First-principles data

LAK ΔSCF on r2SCAN geometries predicts that an O atom (of a hydroxyl; neighbours Ga at 1.98 Å (which has 5 O), In at 2.11 Å (6 O), In at 2.22 Å (6 O); H at 1.004 and 2.26 Å; 1.0 Å from the defect) at two interstitial H from a split H2 (charge 0; as one H on metal and a hydroxyl; the metals nearest to either H are In at 1.7 Å, Ga at 2.5 Å, In at 2.7 Å, In at 2.8 Å and In at 3.0 Å) in indium gallium oxide (amorphous, 2 In per 1 Ga) (remark: a learned potential made the glass) has a core-level O 1s binding-energy shift (relative to its element's mean in the defect-free film) of 1.92 eV.
r2SCAN ΔSCF predicts that the boron–beryllium complex (BN–BeB) in h-boron nitride (P63/mmc, No. 194) (at the measured lattice, charge +3, atom: B with 3 N at 1.50 to 1.54 Å and 1 Be at 2.00 Å, part of the defect) (remark: such values missed their lab check, which had only other elements; less sure, as charge may have moved towards the hole) has a core-level B 1s binding-energy shift (relative to the perfect crystal) of 4.67 eV and a final-state (screening) part of the B 1s shift (relative to the perfect crystal) of -0.76 eV.
hybrid DFT (HSE06) predicts that interstitial Si near the interface of Si4O5N2 on Si(001) (on the amorphous Si4O5N2 side of interface 1 at 0.3 Å, 1 N + 3 Si neighbours in the +2 state and 1 O + 2 Si in the -2 state) (remark: one site in one model) has a net spin moment (charge state 0) of 0.00 μB, a length of the Si atom's shortest bond, to O (charge state 0) of 1.633 Å and an intrinsic atomic orbital (IAO) charge of the Si atom (charge state 0) of 0.86 e.
r2SCAN molecular dynamics predicts that one impact of a neutral 25 eV Ar atom on α-quartz SiO2(0001) with 9.7 geminal silanols per nm² after 6.3 OH per nm² were exchanged for F (at normal incidence onto a 0 K slab, trajectory passing 0.42 Å from F at the top and 1.70 Å from H 0.1 Å lower, depths measured from the host's highest atom, positive downward, negative above) (remark: the total energy wasn't well conserved; one trajectory, not a mean) has a kinetic energy of the projectile (at 71.2 fs) of 0.88 eV, a kinetic energy of the projectile (at 111.7 fs) of 0.12 eV, a kinetic energy of the projectile (at 152.2 fs) of 0.22 eV, a kinetic energy of the projectile (at 233.2 fs) of 0.45 eV and a kinetic energy of the projectile (at 273.7 fs) of 0.46 eV.
transition-state theory on r2SCAN+rVV10 with PBEsol's prefactor gives one adsorbed rhodium atom at a step with a triangular microfacet (B type) on the (111) surface of palladium (remark: this method missed its lab check on barriers; the adatom is metastable, as it's lower once it enters or rearranges the surface; the slab's magnetism may be an artefact; only a scale, as the barrier is under 3 kT) a rate per path of hopping on the terrace (25 °C) of 1.8e+11 s⁻¹, a rate per path of hopping on the terrace (100 °C) of 3e+11 s⁻¹, a rate per path of hopping on the terrace (250 °C) of 5.2e+11 s⁻¹ and a rate per path of hopping on the terrace (400 °C) of 7.2e+11 s⁻¹.
r2SCAN+rVV10 gives the ligand transfer O* + SiF4 → O-SiF3* + F*, which hands F to a top Zn atom (originally bonded to 3 O) on unmodified (10-10) surface of B4-type (wurtzite) ZnO (surface unit cell of 1.34 nm²) (remark: not checked against measurements; a higher saddle may lie on the way; the saddle covers only a later part of the step; the saddle covers only part of the step) a reverse barrier of 0.02 eV.
ωB97M-V/SMD//B3LYP-D4 predicts that the HF-containing peracetic acid (aq) oxidation of the Si-Ge bond of Si(OH)3-GeH3 (SiGe cluster model) (+3 explicit H2O, [preassociated etchant] = 1 M, stepwise oxidation) (remark: this method missed its lab check) has a Gibbs energy of the reactant complex relative to the separated reactants (25 °C) of 15.6 kJ/mol, a Gibbs energy of the first transition state relative to the separated reactants (Si-O forms and H transfer, 25 °C) of 68.8 kJ/mol, a Gibbs energy of the intermediate relative to the separated reactants (adduct, 25 °C) of 60.5 kJ/mol, a Gibbs energy of the second transition state relative to the separated reactants (Ge-O forms, Si-Ge breaks and O-O breaks, 25 °C) of 85.5 kJ/mol and a Gibbs energy of the product complex relative to the separated reactants (25 °C) of -479.6 kJ/mol.
DFT-PBEsol gives an adsorbed Ta monomer on compressively strained Al(111) (1.5%, biaxial) (remark: the same calculation in r2SCAN+rVV10 missed its lab check on metal adatoms) an adsorption energy from the free atom (negative if bound) of -5.235 eV.